DFT results

With r2SCAN + SOC, we obtain for vistepite (Mn4SnH2Si4B2O18) a magnetic anisotropy constant K of 0.030 MJ/m³ and a magnetocrystalline anisotropy energy of 0.016 meV per magnetic atom.
With r2SCAN+rVV10, we obtain for the 193Ir Mössbauer spectrum of La4IrTe2S (#10) a ΔE_Q(Ir) of -6.79 mm/s, a V_zz(Ir) of -43.6 ×10²¹ V/m² and an EFG asymmetry parameter η at the Ir site of 0.23.
Calculations on the 197Au Mössbauer spectrum of AuNpI6 (gold neptunium iodide) (#12) with r2SCAN+rVV10 yield a ΔE_Q(Au) of 0.72 mm/s, a V_zz(Au) of 6.45 ×10²¹ V/m² and an EFG asymmetry parameter η at the Au site of 0.56.
Calculations on S replacing O (SO) in bixbyite indium oxide (#206) (growth conditions giving the lowest defect formation energy) with r2SCAN with HSE06 band edges (remark: further charges may be stable) yield an energy of defect formation with the Fermi level at the gap centre of 1.18 eV.
With r2SCAN, we obtain for the 193Ir Mössbauer spectrum of AgIrF5 (silver iridium fluoride) (#15) a ΔE_Q(Ir) of -2.54 mm/s, a V_zz(Ir) of -16.0 ×10²¹ V/m² and an EFG asymmetry parameter η at the Ir site of 0.45.
With r2SCAN+rVV10 with HSE06 band edges, we obtain for the LaSeF (10-10) [P6_3/mmc]/ZnAl2O4 (100) [Fd-3m] heterojunction (remark: this method missed its lab check) an E_v(LaSeF) - E_v(ZnAl2O4) of 1.25 eV and an E_c(LaSeF) - E_c(ZnAl2O4) of -2.34 eV.
With r2SCAN + SOC, we obtain for intermetallic Ca3Ni8Pt (#166) a magnetic anisotropy constant K of 0.80 MJ/m³, a magnetocrystalline anisotropy energy of 0.11 meV per magnetic atom, an anisotropy field B_a of 9.7 T, a hardness parameter κ of 4.83 and a theoretical (BH)_max of 9 kJ/m³.
Calculations on CaCr2As2 (I4/mmm) with r2SCAN + SOC yield a local orbital moment on Cr for spin quantisation along the c axis of -0.006 Bohr magnetons and an orbital moment of Cr for a-axis magnetisation of -0.011 Bohr magnetons.
Calculations on intermetallic ScNi2Ir (#123) with r2SCAN yield a V_zz(Ir) of -12.4 ×10²¹ V/m², an EFG asymmetry parameter η at the Ir site of 0.00, a magnitude of the Ir quadrupole coupling constant of 244 MHz and a maximum iridium nuclear quadrupole resonance (NQR) frequency of 122 MHz.
Calculations on intermetallic VCuZnAl (#99) with r2SCAN yield an energy above hull (E_hull) of 34 meV per atom.
With r2SCAN, we obtain for intermetallic Y2NiIrIn4 (#38) a magnitude of the Ir quadrupole coupling constant of 132 MHz and a maximum iridium nuclear quadrupole resonance (NQR) frequency of 72.5 MHz.
With r2SCAN, we obtain for the 193Ir Mössbauer spectrum of intermetallic ZrIrPtIn (#119) a ΔE_Q(Ir) of -2.22 mm/s, a V_zz(Ir) of -14.4 ×10²¹ V/m² and an EFG asymmetry parameter η at the Ir site of 0.00.
Calculations on O replacing N (ON) in ordered Sc0.25Ga0.75N (#8) (at (0.56, 0, 0.24) on Wyckoff site 2a, growth optimized to form this defect) with r2SCAN with HSE06 band edges (remark: further charges may be stable) yield an energy of defect formation with the Fermi level at the gap centre of -0.34 eV.
Calculations on an Ag-site vacancy (VAg) in Ag2CdSnSeS3 (#8) with HSE06 yield a (-1/0) CTL above the VBM of 0.06 eV and a (-1/0) CTL below the CBM of 1.06 eV.
Calculations on antisite vanadium on the As sublattice in Ag2VO2(AsO4) (#2) (growth conditions giving the lowest defect formation energy) with r2SCAN with HSE06 band edges (remark: further charges may be stable) yield an energy of defect formation with the Fermi level at the gap centre of 0.23 eV.
Calculations on a random alloy of Mg0.625Cu0.375WO4 (P2/c) with r2SCAN yield a net spin magnetization of 0.00 μB per atom.
Calculations on ScAu2Ge (scandium gold germanide) (#63) with r2SCAN yield a V_zz(Au) of 9.62 ×10²¹ V/m² and an EFG asymmetry parameter η at the Au site of 0.75.
Calculations on TlPuSbO6 (#8) with r2SCAN yield a magnetization of 0.15 T.
With r2SCAN + SOC, we obtain for BaAuAs (barium gold arsenide) (#194) (remark: The undoped crystal's own electrons and holes change the coefficient by 10 μV/K or more up to 10²⁰ per cm³ at 300 K, up to 10²⁰ at 600 K and up to 10²⁰ at 900 K, and the second set's often at heavier doping and lower temperature too. Those values, of which some even have their sign reversed, hang on the overlap, and on giving electrons and holes the same relaxation time. r2SCAN can close a real gap) a Seebeck coefficient S_c of the undoped material at 600 K of 2 uV/K and a Seebeck coefficient S_c of the undoped material at 900 K of -53 uV/K.
Calculations on Rb8I3Br4 (#12) with r2SCAN+rVV10 yield a n(Rb 4p) per atom summed over filled states of 6.0, a centroid of the occupied Rb 4p PDOS (E_VBM = 0) of -13.15 eV, a n(I 5p) per atom summed over filled states of 5.7, a centroid of the occupied I 5p PDOS (E_VBM = 0) of -4.33 eV, a n(Br 4p) per atom summed over filled states of 5.8 and a centroid of the occupied Br 4p PDOS (E_VBM = 0) of -4.62 eV.
With r2SCAN, we obtain for Na2HgGaF8 (sodium mercury gallium fluoride) (#65) a magnitude of the Hg quadrupole coupling constant of 51.2 MHz and a maximum mercury nuclear quadrupole resonance (NQR) frequency of 26.4 MHz.
With r2SCAN+rVV10 with HSE06 band edges, we obtain for the TiP2S6 (100) [Fdd2]/BiOF (001) [P4/nmm] heterojunction (remark: this method missed its lab check) an E_c(TiP2S6) - E_c(BiOF) of -1.40 eV.
With r2SCAN, we obtain for intermetallic Pd3Au2Bi (#164) a V_zz(Au) of -0.71 ×10²¹ V/m², an EFG asymmetry parameter η at the Au site of 0.00, a magnitude of the Au quadrupole coupling constant of 9.37 MHz and a maximum gold nuclear quadrupole resonance (NQR) frequency of 4.69 MHz.
With r2SCAN + SOC, we obtain for intermetallic Y2VCo16 (#160) an anisotropy field B_a of 1.2 T.
Calculations on La2AlGe (lanthanum aluminum germanide) (#38) with r2SCAN yield a magnitude of the Ge quadrupole coupling constant of 16.3 MHz and a maximum germanium nuclear quadrupole resonance (NQR) frequency of 2.63 MHz.
Calculations on Y2RhIr3Ge4 (yttrium rhodium iridium germanide) (#115) with r2SCAN yield a V_zz(Rh) of 2.16 ×10²¹ V/m².
With r2SCAN, we obtain for MoNiPt2 (Pmmn) an EFG asymmetry parameter η at the Mo site of 0.68.
With r2SCAN, we obtain for intermetallic VRhIrPt (#47) a V_zz(Ir) of -5.62 ×10²¹ V/m², an EFG asymmetry parameter η at the Ir site of 0.23, a magnitude of the Ir quadrupole coupling constant of 111 MHz, a maximum iridium nuclear quadrupole resonance (NQR) frequency of 55.9 MHz, a V_zz(Pt) of 3.95 ×10²¹ V/m² and an EFG asymmetry parameter η at the Pt site of 0.71.
With r2SCAN + SOC, we obtain for MgCu2-type ThRu2 a Ru orbital magnetic moment (spin quantization axis along [1 −1 −1]) of 0.019 Bohr magnetons, a Th orbital magnetic moment (spin quantization axis along [110]) of 0.002 Bohr magnetons and a Ru orbital magnetic moment (spin quantization axis along [110]) of 0.017 Bohr magnetons.
With r2SCAN, we obtain for intermetallic Hf4IrBi2 (#140) a magnitude of the Ir quadrupole coupling constant of 30.4 MHz, a maximum iridium nuclear quadrupole resonance (NQR) frequency of 15.2 MHz and an EFG asymmetry parameter η at the Bi site of 0.21.
With r2SCAN + SOC, we obtain for p-type transport in 10H-silicon carbide (#156) a thermoelectric power (TEP) at 900 K with doping of 1e+18 per cubic centimetre of 742 uV/K, a thermoelectric power (TEP) at 900 K with doping of 1e+19 per cubic centimetre of 543 uV/K, a thermoelectric power (TEP) at 900 K with doping of 1e+20 per cubic centimetre of 346 uV/K and a thermoelectric power (TEP) at 900 K with doping of 1e+21 per cubic centimetre of 159 uV/K.
Calculations on ordered In0.5Ga2.5As2 (#160) with r2SCAN + SOC (remark: The undoped crystal's own electrons and holes change the coefficient by 10 μV/K or more up to 10²⁰ per cm³ at 300 K, up to 10²⁰ at 600 K and up to 10²⁰ at 900 K, and the second set's often at heavier doping and lower temperature too. Those values, of which some even have their sign reversed, hang on the overlap, and on giving electrons and holes the same relaxation time. r2SCAN can close a real gap. HSE06 gives these bands no gap) yield an intrinsic S at 600 K of -6 uV/K.